Simulation summary

LAK + defect scattering theory gives Br on a lattice site (BrRu) in Ru (P63/mmc) an isotropic average of the dilute-limit defect resistivity per at.% of 10.9 μΩ cm per at.%.
ωB97M-V//ωB97X-D3(BJ) predicts that gaseous POF2 (name: difluorooxophosphorus) has a weight of O-centered 2p orbitals in the relaxed anion's excess-electron orbital of 40 %, a weight of P-centered 3s orbitals in the relaxed anion's excess-electron orbital of 23 %, a weight of P-centered 3p orbitals in the relaxed anion's excess-electron orbital of 18 %, a weight of F-centered 2p orbitals in the relaxed anion's excess-electron orbital of 13 %, a proportion of the additional electron's orbital in the relaxed negative ion not described by the free atoms' occupied shells of 6 % and an RMS radius of the excess-electron orbital in the relaxed anion of 1.6 Å.
r2SCAN predicts that Ge migration by the vacancy mechanism in fcc Ir (Fm-3m) (path: the lowest for long-range travel, on Ir's site, paired with a vacancy of Ir) (remark: the same calculation in PBEsol missed its lab check) has a ΔVm (> 0 if the migration barrier rises under compression) of 2.8 Å3, a biaxial strain sensitivity of the activation energy for migration, (111) plane, tension positive, signed minimum over orientations of -169 meV/%, a highest slope of migration energy vs. tensile biaxial strain in the (111) plane among hop orientations of -34 meV/%, a min. dE_m/dε over orientations (uniaxial stress ∥ [100], tensile ε > 0) of -120 meV/% and a max. dE_m/dε over orientations (uniaxial stress ∥ [100], tensile ε > 0) of 17 meV/%.
DD-RSH-CAM predicts that substitutional B on the N site (BN) in Al7N8Sc (Cm) (alloy with ordered site occupancy, 2a crystallographic site with 4 adjacent aluminum atoms, 1.94 Å away on average) has a nearest-neighbour B–Al distance, charge state -1 of 2.04 Å, an off-centre displacement of the B atom at charge -1 of 0.06 Å, a nearest-neighbour B–Al distance, charge state -2 of 2.00 Å and an off-centre displacement of the B atom at charge -2 of 0.11 Å.